Computed values

formula & space group & method & remark & E_form [eV atom⁻¹] \\
\hline
orthorhombic AgH2OCl & No. 63 & GGA-PBE & doubtful: it includes the strain energy of another functional's geometry & -0.73 \\
rhombohedral Hf2W3N5 & No. 166 & MACE-MPA-0 (machine-learned potential) & - & -0.71 \\
tetragonal HfTi3NbN5 & No. 107 & LDA & doubtful: it includes the strain energy of another functional's geometry & -2.01 \\
rhombohedral Zn2Sn2C3 & No. 160 & GGA-PBEsol & - & 0.88 \\
monoclinic Ge2SiC3 & No. 8 & PW91 & doubtful: it includes the strain energy of another functional's geometry & 0.50 \\
trigonal Sc2AlN3 & No. 164 & LAK & doubtful: it includes the strain energy of another functional's geometry & -1.76 \\
trigonal In3As2Sb & No. 156 & GGA-PBEsol & - & -0.13 \\
trigonal Re2SSeTe2 & No. 156 & vdW-DF & doubtful: it includes the strain energy of another functional's geometry & 0.19 \\